DFT results

With PET-OMAD-S (machine-learned potential), we obtain for CaMgTe2 (R-3m) an isotropic shear modulus μ (Hill approximation) of 28.17 GPa, an isotropic Young's modulus in the Voigt–Reuss–Hill (VRH) scheme of 70.29 GPa, an elastic constant C11 of 82.78 GPa, an elastic constant C12 of 27.41 GPa, an elastic constant C13 of 29.62 GPa and an elastic constant C33 of 78.53 GPa. Calculations on W4CuAl3 (P3m1) with EAM (force field) yield an isotropic shear modulus μ (Hill approximation) of 32.47 GPa, an isotropic Young's modulus in the Voigt–Reuss–Hill (VRH) scheme of 88.15 GPa, an elastic constant C11 of 180.0 GPa, an elastic constant C12 of 106.0 GPa, an elastic constant C13 of 55.43 GPa and an elastic constant C33 of 151.7 GPa. Calculations on CsLiS (P-6m2) with DFT-PBEsol yield an isotropic shear modulus μ (Hill approximation) of 16.03 GPa, an isotropic Young's modulus in the Voigt–Reuss–Hill (VRH) scheme of 39.95 GPa, an elastic constant C11 of 50.69 GPa, an elastic constant C12 of 17.84 GPa and an elastic constant C13 of 11.51 GPa. Calculations on CdAg2SiTe4 (I-42m) with PET-OMAD-S+D3(BJ) (machine-learned potential) yield an isotropic shear modulus μ (Hill approximation) of 13.56 GPa, an isotropic Young's modulus in the Voigt–Reuss–Hill (VRH) scheme of 37.49 GPa, an elastic constant C11 of 65.10 GPa, an elastic constant C12 of 46.54 GPa, an elastic constant C13 of 47.79 GPa and an elastic constant C33 of 65.61 GPa. With DFT-PBEsol, we obtain for In2CuAuTe4 (I-42m) an isotropic shear modulus μ (Hill approximation) of 17.88 GPa, an isotropic Young's modulus in the Voigt–Reuss–Hill (VRH) scheme of 48.00 GPa, an elastic constant C11 of 65.00 GPa, an elastic constant C12 of 43.66 GPa, an elastic constant C13 of 43.32 GPa and an elastic constant C33 of 65.23 GPa. Calculations on Ga4In2P3Sb3 (P3m1) with DFT-PBEsol yield an isotropic shear modulus μ (Hill approximation) of 29.73 GPa, an isotropic Young's modulus in the Voigt–Reuss–Hill (VRH) scheme of 76.20 GPa, an elastic constant C11 of 98.89 GPa, an elastic constant C12 of 38.86 GPa, an elastic constant C13 of 32.44 GPa and an elastic constant C33 of 118.5 GPa. With DFT-PBEsol, we obtain for GeSi4C5 (Imm2) an isotropic shear modulus μ (Hill approximation) of 178.8 GPa, an isotropic Young's modulus in the Voigt–Reuss–Hill (VRH) scheme of 419.7 GPa, a VRH Poisson's ratio of 0.174, an empirical-model Hv of 27.00 GPa and an aggregate compressional wave velocity V_P of 10.88 km s⁻¹. With PET-OMat-S (machine-learned potential), we obtain for NiZrP (P-6m2) an isotropic shear modulus μ (Hill approximation) of 97.35 GPa, an isotropic Young's modulus in the Voigt–Reuss–Hill (VRH) scheme of 246.7 GPa, an elastic constant C11 of 329.7 GPa, an elastic constant C12 of 151.2 GPa, an elastic constant C13 of 105.4 GPa and an elastic constant C33 of 240.7 GPa. With DFT-PBEsol, we obtain for GaAl3Cd4As4O4 (P1) an isotropic shear modulus μ (Hill approximation) of 25.31 GPa, an isotropic Young's modulus in the Voigt–Reuss–Hill (VRH) scheme of 68.43 GPa, a VRH Poisson's ratio of 0.352, an aggregate compressional wave velocity V_P of 4.551 km s⁻¹ and a transverse sound velocity v_t of the polycrystalline aggregate of 2.176 km s⁻¹. With MACE-MPA-0 (machine-learned potential), we obtain for ZnLaAsO (R-3m) an isotropic shear modulus μ (Hill approximation) of 40.58 GPa, an isotropic Young's modulus in the Voigt–Reuss–Hill (VRH) scheme of 105.5 GPa, an elastic constant C11 of 142.5 GPa, an elastic constant C12 of 65.40 GPa, an elastic constant C13 of 55.26 GPa and an elastic constant C33 of 156.0 GPa. Calculations on Sc3In3AlGaN8 (P2/m) with PET-OMat-S (machine-learned potential) yield an isotropic shear modulus μ (Hill approximation) of 94.87 GPa, an isotropic Young's modulus in the Voigt–Reuss–Hill (VRH) scheme of 241.9 GPa, a highest Gamma-point phonon wavenumber of the calculated cell of 616.3 cm-1, a formation energy referenced to the P2/m phases of Sc3In3Ga2N8 and Sc3In3Al2N8 of -0.488 meV per atom, a VRH Poisson's ratio of 0.275 and an aggregate compressional wave velocity V_P of 7.028 km s⁻¹. Calculations on InNaRbKF6 (F-43m) with PET-MAD-S 1.6 (machine-learned potential) yield an isotropic shear modulus μ (Hill approximation) of 23.23 GPa, an isotropic Young's modulus in the Voigt–Reuss–Hill (VRH) scheme of 59.43 GPa, a highest Gamma-point phonon wavenumber of the calculated cell of 525.1 cm-1, a VRH Poisson's ratio of 0.279, an aggregate compressional wave velocity V_P of 4.390 km s⁻¹ and a transverse sound velocity v_t of the polycrystalline aggregate of 2.429 km s⁻¹. Calculations on La3As2Bi (P-3m1) with MACE-MPA-0 (machine-learned potential) yield an isotropic shear modulus μ (Hill approximation) of 34.24 GPa, an isotropic Young's modulus in the Voigt–Reuss–Hill (VRH) scheme of 84.97 GPa, an elastic constant C11 of 95.32 GPa, an elastic constant C12 of 27.22 GPa, an elastic constant C13 of 39.29 GPa and an elastic constant C33 of 89.67 GPa. With DFT-r2SCAN, we obtain for Mn2GaSi (P4/mmm) (remark: doubtful) an isotropic shear modulus μ (Hill approximation) of 73.57 GPa, an isotropic Young's modulus in the Voigt–Reuss–Hill (VRH) scheme of 188.1 GPa, an elastic constant C11 of 341.8 GPa, an elastic constant C12 of 36.70 GPa, an elastic constant C13 of 74.67 GPa and an elastic constant C33 of 226.9 GPa. With PET-MAD-S 1.6 (machine-learned potential), we obtain for PbGe7 (P3m1) an isotropic shear modulus μ (Hill approximation) of 30.13 GPa, an isotropic Young's modulus in the Voigt–Reuss–Hill (VRH) scheme of 76.26 GPa, an elastic constant C11 of 94.89 GPa, an elastic constant C12 of 35.10 GPa, an elastic constant C13 of 28.84 GPa and an elastic constant C33 of 113.3 GPa. With DFT-PBEsol, we obtain for Cs2ZrBr6 (P-3m1) an isotropic shear modulus μ (Hill approximation) of 5.65 GPa, an isotropic Young's modulus in the Voigt–Reuss–Hill (VRH) scheme of 14.59 GPa, an elastic constant C11 of 27.09 GPa, an elastic constant C12 of 9.16 GPa, an elastic constant C13 of 4.41 GPa and an elastic constant C33 of 18.36 GPa. With PET-OMAD-S (machine-learned potential), we obtain for GaTaO4 (I41md) an isotropic shear modulus μ (Hill approximation) of 88.34 GPa, an isotropic Young's modulus in the Voigt–Reuss–Hill (VRH) scheme of 232.8 GPa, an elastic constant C11 of 411.5 GPa, an elastic constant C12 of 41.91 GPa, an elastic constant C13 of 156.1 GPa and an elastic constant C33 of 398.3 GPa. Calculations on Cd3FeSe4 (P-42m) with MACE-MPA-0 (machine-learned potential) yield an isotropic shear modulus μ (Hill approximation) of 10.46 GPa, an isotropic Young's modulus in the Voigt–Reuss–Hill (VRH) scheme of 28.96 GPa, a highest Gamma-point phonon wavenumber of the calculated cell of 187.3 cm-1, a VRH Poisson's ratio of 0.384, an aggregate compressional wave velocity V_P of 3.262 km s⁻¹ and a transverse sound velocity v_t of the polycrystalline aggregate of 1.417 km s⁻¹. With PET-OMat-S (machine-learned potential), we obtain for TiZr3O (Pm-3m) an isotropic shear modulus μ (Hill approximation) of 52.68 GPa, an isotropic Young's modulus in the Voigt–Reuss–Hill (VRH) scheme of 139.1 GPa, an elastic constant C11 of 183.7 GPa, an elastic constant C12 of 101.8 GPa, an elastic constant C44 of 62.39 GPa and a VRH Poisson's ratio of 0.320. Calculations on lithium metathiogermanate (Cc) with DFT-r2SCAN yield an isotropic shear modulus μ (Hill approximation) of 17.34 GPa, an isotropic Young's modulus in the Voigt–Reuss–Hill (VRH) scheme of 44.87 GPa, a VRH Poisson's ratio of 0.294, an aggregate compressional wave velocity V_P of 4.887 km s⁻¹ and a transverse sound velocity v_t of the polycrystalline aggregate of 2.639 km s⁻¹. Calculations on InCa2KCl6 (R3) with DFT-PBEsol yield an isotropic shear modulus μ (Hill approximation) of 9.26 GPa, an isotropic Young's modulus in the Voigt–Reuss–Hill (VRH) scheme of 24.70 GPa, an elastic constant C11 of 42.26 GPa, an elastic constant C12 of 25.16 GPa and an elastic constant C13 of 18.55 GPa. With PET-OMat-S (machine-learned potential), we obtain for Zr3Mg (Pmm2) an isotropic shear modulus μ (Hill approximation) of 25.06 GPa, an isotropic Young's modulus in the Voigt–Reuss–Hill (VRH) scheme of 67.26 GPa, a VRH Poisson's ratio of 0.342, an aggregate compressional wave velocity V_P of 4.386 km s⁻¹, a transverse sound velocity v_t of the polycrystalline aggregate of 2.149 km s⁻¹ and a θ_D from the mean sound velocity of 253.4 K. With PET-OMat-S (machine-learned potential), we obtain for Zn3Ag6Au2Cd (C2/m) an isotropic shear modulus μ (Hill approximation) of 21.13 GPa, an isotropic Young's modulus in the Voigt–Reuss–Hill (VRH) scheme of 58.76 GPa, a highest Gamma-point phonon wavenumber of the calculated cell of 166.8 cm-1, a formation energy referenced to the P4/mmm phases of AuAg2Zn and CdAg2Zn of 1.849 meV per atom, a VRH Poisson's ratio of 0.390 and an aggregate compressional wave velocity V_P of 3.304 km s⁻¹. Calculations on cubic perovskite BaNbO3 (Pm-3m) with PET-OMAD-S (machine-learned potential) yield an isotropic shear modulus μ (Hill approximation) of 91.13 GPa, an isotropic Young's modulus in the Voigt–Reuss–Hill (VRH) scheme of 233.5 GPa, an elastic constant C11 of 336.8 GPa, an elastic constant C12 of 98.55 GPa, an elastic constant C44 of 76.10 GPa and a VRH Poisson's ratio of 0.281.